DFT results

[HSE06 on r2SCAN geometries] low-density amorphous InGaZnO₄ (5.24 g/cm³), O atom (of those within 4 Å) whose 1s level changes most at an O vacancy holding one H (charge -1; with two electrons trapped on metals) (remark: such values missed their lab check; a learned potential made the glass; some sites may ionize in a larger cell; some sites include a lasting rearrangement of the glass; most sites are probably less stable than at charge +1): size of the quadrupole coupling C_Q of ¹⁷O (mean over the 3 sites where it's bonded to 1 In and 2 Ga) = 4.52 MHz, size of the quadrupole coupling C_Q of ¹⁷O (mean over the 4 sites where it's bonded to 1 In, 1 Ga and 1 Zn) = 4.97 MHz